Calculations on Sb6Te3Se in Pm with PET-MAD-S 1.6 (machine-learned potential) yield a volume of 30.7 Å³ per atom. Calculations on the neutral v_La defect in tetragonal LaVNiP₂ in I4̄m2, #119 (25-atom cell) with HSEsol yield a density of states within about 0.4 eV of the Fermi level of 0.255 states/eV per atom, a spin polarisation near the Fermi level of 65.36 %, a net spin moment of the cell of 6.96 μB and a largest spin moment on one atom of 1.560 μB. Calculations on a (110)-oriented cubic HfFePtAl surface in F4̄3m, #216 (8.7 Å film) with MACE-MPA-0 (machine-learned potential) yield a surface energy of 1.62 J/m². Calculations on triclinic Bi₃SbAsSe₂ in P1̄, #2 with LDA yield a density of states within about 0.4 eV of the Fermi level of 0.321 states/eV per atom. Calculations on a (110)-oriented tetragonal Pt₂Ni₃ surface in I4/mmm, #139 (7.6 Å film) with optB88-vdW yield a work function of 5.17 eV. Calculations on tetragonal Fr₅AuBr₄ in I4/mmm, #139 with GGA-PBEsol yield a volume of 48.8 Å³ per atom. With r²SCAN, we obtain for tetragonal In₅CP₄ in I4/m, #87 a volume of 19.4 Å³ per atom. With vdW-DF3-opt2, we obtain for the (001) surface of MgBi2 in C2/m (8.6 Å film) (remark: doubtful) a density of states within about 0.2 eV of the Fermi level of 0.459 states/eV per atom. With GGA-PBEsol, we obtain for the Br_S defect in a sheet of TaSSe (1 in 12) a substitution energy of -0.34 eV. Calculations on monoclinic Sc₄SeS₃Te₂ in Cm, #8 with LDA (remark: doubtful: the gap is so narrow that the bands may be inverted) yield a hole mass (harmonic mean over directions) of 0.426 m_e. Calculations on a (001)-oriented tetragonal Zr₄In₂N surface in I4₁/amd, #141 (13.8 Å film) with HSE yield a work function of 3.88 eV. Calculations on ScHf2NiCu2Al3 in Amm2 with HSE yield a calculated band gap of 0.00 eV. Calculations on trigonal SiBiTe₃ in P3̄1m, #162 with PBEsol+D3 yield a formation energy of -0.17 eV per atom. Calculations on the neutral V_Hg defect in orthorhombic MgHgSeTe in Pmm2, #25 (32-atom cell, from the pure elements) with r²SCAN (remark: doubtful) yield a formation energy of 2.31 eV. With r²SCAN, we obtain for tetragonal BaRhAl₆ in P4/mmm, #123 a lattice constant a of 4.368 Å and a lattice constant c of 8.591 Å. With r²SCAN, we obtain for a (010)-oriented orthorhombic Cd₄HgSeTe₄ surface in Imm2, #44 (11.4 Å film) an electron affinity of 4.34 eV. Calculations on La2CoRhO6 in R-3 with GGA-PBEsol yield a magnetic moment of 0.40 μB per atom. Calculations on LiY3 in P63/mmc with r²SCAN yield a formation energy of 0.20 eV per atom. With LDA, we obtain for the (100) surface of Sn4PSe3 in I4/mmm (8.7 Å film) (remark: doubtful: it includes the strain energy of another functional's geometry) a surface energy of 0.38 J/m². With LDA, we obtain for orthorhombic CdSn₇O₈ in Amm2, #38 (remark: doubtful: it includes the strain energy of another functional's geometry) a formation energy of -1.49 eV per atom. With GGA-PBEsol, we obtain for cubic tricopper germanide in Pm3̄m, #221 a density of states within about 0.2 eV of the Fermi level of 0.319 states/eV per atom and a mean Fermi velocity of 9.690 10⁵ m/s. With GGA-PBEsol, we obtain for a (110)-oriented orthorhombic BeCdSe₂ surface in Pmc2₁, #26 (13.5 Å film) an ionization energy of 5.74 eV. Calculations on monoclinic In₄Ga₂B₂As₇N in Cm, #8 (far pair) with B3LYP yield a calculated gap between filled and empty levels of 0.000 eV. Calculations on tetragonal RaZnPF in P4/nmm, #129 with HISS+SOC yield a bulk modulus of 58 GPa.